* monoclinic Ca₂Pt₂Ge (#15): GGA-PBE net magnetization 0.00 μB/atom
* CsRbZrF6 (F-43m): HSE calculated E_g^dir 9.06 eV
* tetragonal Pd₄Se (#114): r²SCAN enthalpy of formation -0.17 eV per atom
* triclinic Rb₃NiO₂(O₂)₂ (#2): r²SCAN+U theoretical density 3.45 g/cm³, E_hull (compound itself excluded from the hull) 31 meV per atom
* orthorhombic Mn₂VO₆ (#60): r²SCAN+U theoretical density 4.95 g/cm³, E_hull (compound itself excluded from the hull) 48 meV per atom, electronic density of states at the Fermi level N(E_F) 0.23 per eV per atom
* tetragonal ScZr₂Ge₂ (#127): the learned potential PET-MAD, at its own relaxed structure and not DFT's volume V after geometry optimisation with a machine-learned force field 19.60 A^3/atom, ML-potential energy of formation for structures optimised with the same potential -0.888 eV per atom, ΔE_MLIP vs. competing phases (all phases MLIP-relaxed) 30 meV per atom
* orthorhombic YbOsSi₂ (#63): r²SCAN theoretical density 9.80 g/cm³, E_hull (compound itself excluded from the hull) 135 meV per atom, E_coh 5.44 eV per atom, electronic density of states at the Fermi level N(E_F) 0.64 per eV per atom
* monoclinic LiAg₂F₆ (#15): r²SCAN mean atomic volume 13.0 A^3/atom
* tetragonal ThUO₄ (#140): r²SCAN enthalpy of formation -3.94 eV per atom
* L12 FePd₃: GGA-PBE max. atomic moment 3.35 Bohr magnetons, volume magnetization μ_0M 0.85 T, abs(P(E_F)) 48 %, energy change from FM to the most stable non-FM ordering 49.2 meV per magnetic atom [observed: ordered moment = 2.72 μB (Cu3Au type, for Fe, ordered state), saturation moment per atom = 1.09 μB (Cu3Au type, 0 K, ordered state)]
* orthorhombic BaSc₂OF₆ (#38): r²SCAN calculated E_g 5.52 eV
* orthorhombic NiSeO₄ (nickel selenate) (#63): r²SCAN+U theoretical density 4.77 g/cm³ [observed: density = 4.808 g/cm³ (NiSO4 type, 298 K, X-ray density, X-ray powder diffraction)]
* tetragonal ThRe₂Si₂ (#139): r²SCAN theoretical density 12.31 g/cm³, E_hull (compound itself excluded from the hull) 96 meV per atom, electronic density of states at the Fermi level N(E_F) 0.89 per eV per atom
* monoclinic Ni₃Te₂ (#11): GGA-PBE net magnetization 0.00 μB/atom
* triclinic NaCuMn₂F₈ (#2): r²SCAN enthalpy of formation -2.66 eV per atom
* orthorhombic Rb₂Mn₃Te₄ (#72): r²SCAN+rVV10 max. atomic moment 4.30 Bohr magnetons, volume magnetization μ_0M 0.00 T, energy change from FM to the most stable non-FM ordering -223 meV per magnetic atom
* orthorhombic KBeF₃ (potassium trifluoroberyllate) (#57): HSE calculated E_g^dir 9.73 eV
* orthorhombic CsEuF₃ (#62): r²SCAN+U, with Eu²⁺ and U = 5 eV position of the lowest unoccupied 4f level (r2SCAN+U) 15.2 eV, position of the highest occupied 4f level (r2SCAN+U) 4.7 eV
* orthorhombic CsSrI₃ (cesium strontium iodide) (#63): GGA-PBE net magnetization 0.00 μB/atom
* tetragonal Rb₃P₇ (trirubidium heptaphosphide) (#76): HSE enthalpy of formation -0.47 eV per atom
* tetragonal RaNd₂FeO₅ (#140): r²SCAN+U (remark: the crystal is unstable) energy required to liberate one O₂ molecule 6.39 eV per molecule
* trigonal Li₆TmIr₂ (#164): GGA-PBE enthalpy of formation -0.18 eV per atom
* rhombohedral PdPtAg₂ (#166): r²SCAN+rVV10 theoretical density 13.66 g/cm³, E_coh 4.30 eV per atom, electronic density of states at the Fermi level N(E_F) 0.405 per eV per atom
* rhombohedral germanium telluride: r²SCAN+D4 theoretical density 5.94 g/cm³ [observed: density = 6.29 g/cm³ (rhombohedral, low-temperature, x-ray density)]